Computed values

r²SCAN run on monoclinic AlCu2Pt8 (C2/m) finished: density of states at the Fermi level with spin-orbit coupling = 0.72 per eV per atom, SOC-corrected cohesive energy = 5.08 eV/atom
r²SCAN+rVV10 run on monoclinic SnHPO4 (tin(II) hydrogen phosphate) (P2_1/c) finished: conduction-band effective mass at 8° from the c axis = 0.61 m_e, me* (8° from a*) = 0.78 m_e, me*[010] = 1.1 m_e
r²SCAN+U run on orthorhombic CaNiO5As (P2_12_12_1) finished: electron effective mass along the a axis = 0.62 m_e, electron mass parallel to the c-axis = 0.87 m_e, me*[010] = 1.3 m_e
r²SCAN+rVV10 run on orthorhombic Y9C4OI8 (Pmmn) finished: Drude plasma energy ħΩ_p = 1.24 eV, root-mean-square Fermi velocity = 2.55 ×10⁵ m/s, ρλ = 92.2 ×10⁻¹⁶ Ω m², lowest Drude plasma frequency = 0.17 eV, largest intraband plasma frequency = 1.95 eV, ρλ product along the best axis = 41.7 ×10⁻¹⁶ Ω m²
r²SCAN+rVV10 run on KLiCe2Se4 (Cmcm) finished: computed min. direct gap = 0.62 eV
r²SCAN+U+rVV10 run on CsLiVCl6 (P312) finished: volume per atom = 29.4 Å3/atom
r²SCAN+U+rVV10 run on Ni-lizardite (nickel silicate hydroxide) finished: me* (DOS) = 0.30 m_e, effective density of states at the conduction band edge at 300 K = 4.2e+18 per cm³, energy of the next same-spin conduction band above the lowest conduction band = 0.90 eV, separation between the spin-up and spin-down conduction band minima = 0.09 eV, effective mass of holes = 2.9 m_e, valence-band density-of-states effective mass = 4.8 m_e
r²SCAN run on monoclinic Sn4Ca3Sr2 (P2_1/c) finished: Sr-4d N(EF) per eV per Sr atom = 0.55, Ca-3d N(EF) per eV per Ca atom = 0.55, Sn-5s N(EF) per eV per Sn atom = 0.006, Sn-5p N(EF) per eV per Sn atom = 1.01
r²SCAN run on cubic Cm (Fm-3m) finished: interband contribution to ε2 at 0.5 eV = 72, interband contribution to ε2 at 0.75 eV = 32, interband contribution to ε2 at 1 eV = 31, interband contribution to ε2 at 1.25 eV = 37, interband contribution to ε2 at 1.5 eV = 40, interband contribution to ε2 at 2 eV = 21
r²SCAN+rVV10 run on orthorhombic ZnMgCs2As2 (Ibam) finished: E_hull = 14 meV per atom, E_coh = 2.57 eV/atom, calculated density = 4.85 g/cc
r²SCAN run on trigonal TlGdSe2O8 (P-3m1) finished: mean atomic spin moment of gadolinium including its induced spin density = 7 Bohr magnetons
r²SCAN run on orthorhombic Zn10Ag2Mg (Fmmm) finished: Ag 4d orbital occupancy per atom = 9.8, DOS-weighted average of E − EF over occupied Ag 4d states = -5.76 eV, Zn 3d orbital occupancy per atom = 10, DOS-weighted average of E − EF over occupied Zn 3d states = -7.85 eV
r²SCAN run on hexagonal V2YB6 (P6/mmm) finished: fractional change in magnetic moment per fractional change in volume = 2.74, bulk modulus (K) = 200 GPa
r²SCAN run on Sc5TaN6 (C2/m) finished: elastic stiffness constant C44 = 183 GPa, elastic stiffness constant C55 = 183 GPa, elastic stiffness constant C66 = 182 GPa, elastic stiffness constant C15 = -1.5 GPa, elastic stiffness constant C25 = 2.9 GPa, elastic stiffness constant C35 = -0.3 GPa
r²SCAN run on tetragonal BiPbO2At (I4mm) finished: electric field gradient Vzz at Pb = -16.6 ×10²¹ V/m², ηQ(Pb) = 0.00, electric field gradient Vzz at Bi = -15.6 ×10²¹ V/m², ηQ(Bi) = 0.00, Bi quadrupolar coupling constant CQ (absolute value) = 160 MHz, highest-frequency Bi NQR line = 26.6 MHz
r²SCAN run on LaCo2Zn (R3m) finished: unscreened intraband plasma energy = 3.56 eV, lowest of the three principal unscreened plasma energies = 2.72 eV, ħω of the lowest plasmon = 12.28 eV, plasmonic FOM (−Re ε/Im ε) at 633 nm = 0.03, solar absorptance at zero transmittance = 43 %, VLT (10 nm film) = 24 %
r²SCAN run on triclinic BaNpO4(OH)·H2O (P-1) finished: E(VB) − E(VB−1) = 0.07 eV
r²SCAN run on monoclinic BiSc6P2S3 (C2/m) finished: density of states at the Fermi level with spin-orbit coupling = 0.39 per eV per atom
r²SCAN run on cubic ZrRaO3 (Pm-3m) finished: ΔHf = -3.52 eV/atom
r²SCAN shifted to the HSE06 gap run on NaAg2F3 (Pmmn) finished: RI (long-wavelength limit) = 1.76, high-frequency dielectric constant ε∞ = 3.09, refractive index at 589 nm = 1.81, birefringence Δn at long wavelengths = 0.022, optical birefringence at 589 nm = 0.029, direct absorption onset at α = 1 μm⁻¹ = 3.40 eV
r²SCAN run on monoclinic Ti2ZrSc3N6 (C2/m) finished: absorption cross section per unit volume of a small sphere in water from 400 to 700 nm = 26 μm²/μm³, absorption cross section per unit volume of a small sphere in water from 700 to 1350 nm = 16 μm²/μm³
r²SCAN+rVV10 run on monoclinic tantalum trisulfide finished: bulk modulus B = 48 GPa
r²SCAN+rVV10 run on triclinic C8H7NO4S (P-1) finished: average Bader volume of C = 9.3 Å³, average Bader volume of H = 5.1 Å³, average Bader volume of O = 16.5 Å³, average Bader volume of N = 6.8 Å³, average Bader volume of S = 22.2 Å³
r²SCAN+rVV10 run on monoclinic PuInTl2Br8 (P2/m) finished: ΔHf = -1.24 eV/atom
r²SCAN+rVV10 run on rhombohedral Sr4TeS3 (R-3m) finished: E(VB) − E(VB−1) = 0.00 eV
HSE run on trigonal TiKIO6 (P312) finished: computed min. direct gap = 3.98 eV, computed band gap including spin-orbit coupling = 3.78 eV, computed spin-orbit-corrected direct band-gap energy = 3.99 eV
r²SCAN+rVV10 run on monoclinic BiBa6Sb2As (P2_1/c) finished: electric field gradient Vzz at Bi = 23.3 ×10²¹ V/m², ηQ(Bi) = 0.29, Bi quadrupolar coupling constant CQ (absolute value) = 238 MHz, highest-frequency Bi NQR line = 39.3 MHz, electric field gradient Vzz at Sb = -7.28 ×10²¹ V/m², ηQ(Sb) = 0.61
r²SCAN run on cubic Ti8CN7 (Fm-3m) finished: ΔHf = -1.84 eV/atom
r²SCAN + SOC run on monoclinic C2H10O3S (P2_1/c) finished: valence-band spin splitting Δv = 0.00 meV, valence-band spin-splitting strength αv = 0.00 eV Å, conduction-electron spin splitting = 0.00 meV, CB spin-splitting coefficient α = 0.00 eV Å
r²SCAN+rVV10 run on rhombohedral MgY2Te3 (R-3c) finished: mean interband ε″ (800–2500 nm) = 11
r²SCAN run on rhombohedral Cr3GaZn2Se8 (R-3m) finished: conduction-band effective mass parallel to the ab plane = 0.22 m_e, electron mass parallel to the c-axis = 0.28 m_e
r²SCAN + SOC run on orthorhombic Ge2SiO6 (Ibam) finished: valence-band spin splitting Δv = 0.00 meV, valence-band spin-splitting strength αv = 0.00 eV Å, conduction-electron spin splitting = 0.00 meV, CB spin-splitting coefficient α = 0.00 eV Å